Calculated properties

When the neutral Pd vacancy (VPd) in RhPt3Pd3 (space group R-3) (simulation box of 28 atoms) is calculated with DFT-r2SCAN, the avg. 1NN radial relaxation around the defect (+ outward, − inward) is -0.053 Å and the largest displacement of a host atom is 0.114 Å.

We ran DFT-r2SCAN on the neutral Ru vacancy (VRu) in RuSbP (space group Pmn21) (simulation box of 24 atoms) and found that its avg. 1NN radial relaxation around the defect (+ outward, − inward) is -0.038 Å and its largest displacement of a host atom is 0.153 Å.

When the neutral In vacancy (VIn) in ordered Hf0.5Ti0.5In0.5Al0.5 (space group P4mm) (simulation box of 32 atoms) is calculated with DFT-r2SCAN, the avg. 1NN radial relaxation around the defect (+ outward, − inward) is -0.032 Å and the largest displacement of a host atom is 0.081 Å.

We ran DFT-r2SCAN on the neutral Sb vacancy (VSb) (next to 1 Ga and 3 In) in In5GaSb6 (space group P2) (simulation box of 24 atoms) and found that its avg. 1NN radial relaxation around the defect (+ outward, − inward) is -0.239 Å and its largest displacement of a host atom is 0.917 Å.

When a neutral Ba vacancy (12-fold site) in Ba2CaAu (space group R3m) (28-atom cell) is calculated with DFT-r2SCAN, the avg. 1NN radial relaxation around the defect (+ outward, − inward) is 0.004 Å and the largest displacement of a host atom is 0.054 Å.

We ran DFT-r2SCAN on the neutral B vacancy (VB) in Ba2SrB2O6 (space group C2/m) (simulation box of 33 atoms) and found that its avg. 1NN radial relaxation around the defect (+ outward, − inward) is -0.066 Å and its largest displacement of a host atom is 0.252 Å.

We ran DFT-r2SCAN on neutral antisite Pd on the Nb sublattice (PdNb) (next to 9 Nb and 5 Pd) in Nb5Pd2 (space group I4/mmm) (simulation box of 35 atoms) and found that its avg. 1NN radial relaxation around the defect (+ outward, − inward) is -0.001 Å and its largest displacement of a host atom is 0.040 Å.

We ran DFT-r2SCAN on a neutral Zr vacancy (site 2 of 2) in ZrCuAl (space group P-6m2) (36-atom cell) and found that its avg. 1NN radial relaxation around the defect (+ outward, − inward) is -0.041 Å and its largest displacement of a host atom is 0.168 Å.

We ran DFT-r2SCAN on a neutral Mg vacancy in MgPt5Ag2 (space group C2/m) (32-atom cell) and found that its avg. 1NN radial relaxation around the defect (+ outward, − inward) is -0.055 Å and its largest displacement of a host atom is 0.065 Å.

When neutral antisite Co on the vanadium sublattice (Co(V)) (next to 1 Co and 13 V) in V8Co (space group I4/mmm) (simulation box of 27 atoms) is calculated with DFT-r2SCAN, the avg. 1NN radial relaxation around the defect (+ outward, − inward) is -0.018 Å and the largest displacement of a host atom is 0.032 Å.

We ran DFT-PBEsol on the neutral P vacancy (VP) in ordered Ga0.75Al0.25P0.25Sb0.75 (space group Pmm2) (simulation box of 32 atoms) and found that its avg. 1NN radial relaxation around the defect (+ outward, − inward) is -0.288 Å and its largest displacement of a host atom is 0.531 Å.

When the neutral Sr vacancy (VSr) in SrNiGe2 (space group R-3m) (simulation box of 32 atoms) is calculated with DFT-r2SCAN, the avg. 1NN radial relaxation around the defect (+ outward, − inward) is -0.062 Å and the largest displacement of a host atom is 0.072 Å.

We ran DFT-r2SCAN on neutral antisite Sc on the Bi sublattice (ScBi) in Sc2Ti2BiSb (space group I4mm) (simulation box of 30 atoms) and found that its avg. 1NN radial relaxation around the defect (+ outward, − inward) is -0.012 Å and its largest displacement of a host atom is 0.058 Å.

We ran r2SCAN+D3(BJ) on neutral antisite Se on the S sublattice (SeS) (site 2 of 3) in TaMoS3Se (space group R3m) (simulation box of 24 atoms) and found that its avg. 1NN radial relaxation around the defect (+ outward, − inward) is 0.075 Å and its largest displacement of a host atom is 0.081 Å.

We ran DFT-r2SCAN on the neutral Sb vacancy (VSb) in La5Si2Sb (space group Fmmm) (simulation box of 32 atoms) (remark: doubtful: the cells may differ in a second way, such as a distortion that only some of them made, so their differences needn't come from the stated change) and found that its avg. 1NN radial relaxation around the defect (+ outward, − inward) is 0.006 Å and its largest displacement of a host atom is 0.299 Å.

When a neutral Cu-on-Ga antisite in CuGaSn2O6 (space group R3) (40-atom cell) is calculated with DFT-r2SCAN, the avg. 1NN radial relaxation around the defect (+ outward, − inward) is 0.110 Å and the largest displacement of a host atom is 0.212 Å.

We ran DFT-r2SCAN on the neutral N vacancy (VN) in AgNCO (space group R3m) (simulation box of 32 atoms) and found that its avg. 1NN radial relaxation around the defect (+ outward, − inward) is -0.780 Å and its largest displacement of a host atom is 0.780 Å.

We ran DFT-PBEsol on neutral antisite Cu on the Pd sublattice (CuPd) (4-fold site) in Co3Pd2CuSe8 (space group R3m) (simulation box of 28 atoms) and found that its avg. 1NN radial relaxation around the defect (+ outward, − inward) is -0.043 Å and its largest displacement of a host atom is 0.049 Å.

When neutral antisite Sn on the S sublattice (SnS) (site 1 of 8) in ZrTi2SnS8 (space group P3m1) (simulation box of 36 atoms) is calculated with r2SCAN+D3(BJ), the avg. 1NN radial relaxation around the defect (+ outward, − inward) is 0.353 Å and the largest displacement of a host atom is 0.360 Å.

We ran DFT-r2SCAN on a neutral W vacancy in WFePd6 (space group P4/mmm) (32-atom cell) and found that its avg. 1NN radial relaxation around the defect (+ outward, − inward) is 0.032 Å and its largest displacement of a host atom is 0.059 Å.

When the neutral Ba vacancy (VBa) in BaPd2Bi3 (space group R-3m) (simulation box of 24 atoms) is calculated with DFT-r2SCAN, the avg. 1NN radial relaxation around the defect (+ outward, − inward) is -0.171 Å and the largest displacement of a host atom is 0.185 Å.

We ran DFT-r2SCAN on a neutral Si vacancy (next to 4 Co, 2 Ge and 2 Ni) in Co2Ni2GeSi3 (space group Pm) (32-atom cell) and found that its avg. 1NN radial relaxation around the defect (+ outward, − inward) is 0.031 Å and its largest displacement of a host atom is 0.131 Å.

We ran r2SCAN+rVV10 on neutral antisite S on the Te sublattice (STe) in ZrPtS3Te (space group P3m1) (simulation box of 24 atoms) and found that its avg. 1NN radial relaxation around the defect (+ outward, − inward) is -0.051 Å and its largest displacement of a host atom is 0.154 Å.

We ran DFT-r2SCAN on the neutral Ta vacancy (VTa) (site 1 of 2) in Ta2NbWSi8 (space group P2/m) (simulation box of 24 atoms) and found that its avg. 1NN radial relaxation around the defect (+ outward, − inward) is -0.023 Å and its largest displacement of a host atom is 0.076 Å.

We ran DFT-r2SCAN on the neutral Ti vacancy (VTi) (site 2 of 3) in NbTi5O12 (space group C2/m) (simulation box of 36 atoms) and found that its avg. 1NN radial relaxation around the defect (+ outward, − inward) is 0.149 Å and its largest displacement of a host atom is 0.235 Å.

When the neutral vanadium vacancy (Vac(V)) in Cr2MoVO6 (space group R3) (simulation box of 40 atoms) is calculated with DFT-PBEsol, the avg. 1NN radial relaxation around the defect (+ outward, − inward) is 0.101 Å and the largest displacement of a host atom is 0.218 Å.

We ran DFT-r2SCAN on the neutral Pd vacancy (VPd) in MnPdO4 (space group P21/c) (simulation box of 36 atoms) and found that its avg. 1NN radial relaxation around the defect (+ outward, − inward) is 0.105 Å and its largest displacement of a host atom is 0.203 Å.

We ran DFT-r2SCAN on the neutral Ca vacancy (VCa) (next to 4 Ca and 12 Pt) in Ca3LaPt8 (space group P3m1) (simulation box of 36 atoms) and found that its avg. 1NN radial relaxation around the defect (+ outward, − inward) is -0.065 Å and its largest displacement of a host atom is 0.542 Å.

When the neutral vanadium vacancy (Vac(V)) (next to 1 Ti and 7 V) in TiV7 (space group R-3m) (simulation box of 32 atoms) is calculated with DFT-r2SCAN, the avg. 1NN radial relaxation around the defect (+ outward, − inward) is -0.168 Å and the largest displacement of a host atom is 0.422 Å.

We ran DFT-r2SCAN on a neutral Sb vacancy (site 3 of 3) in In2GaAl3Sb6 (space group P1) (36-atom cell) and found that its avg. 1NN radial relaxation around the defect (+ outward, − inward) is -0.272 Å and its largest displacement of a host atom is 1.151 Å.

We ran DFT-HSE06 on a neutral Zn-on-Se antisite in MgZn5S5Se (space group R3m) (48-atom cell) and found that its avg. 1NN radial relaxation around the defect (+ outward, − inward) is 0.089 Å and its largest displacement of a host atom is 0.175 Å.

When the neutral Ti vacancy (VTi) (site 2 of 2) in ordered Hf0.2Ti0.8C (space group C2/m) (simulation box of 30 atoms) is calculated with DFT-r2SCAN, the avg. 1NN radial relaxation around the defect (+ outward, − inward) is 0.094 Å and the largest displacement of a host atom is 0.138 Å.